Calculated properties

We ran r2SCAN+rVV10 on rhombohedral Ag₂TaNbO₆ (space group R3) and found that its shear modulus is 46 GPa and its Young's modulus is 127 GPa.